First-principles data

formula, case, method, remark, "ΔE_seg (bulk Cu substitutional reference, negative = exothermic segregation) [eV]"
Ag segregant at the Σ11 (113)[1-10] STGB in fcc Cu, "solute swapped for a Cu atom 2.2 Å from the plane of the boundary, one per 0.85 nm² of boundary area", DFT (r2SCAN), this method missed its lab check, -0.06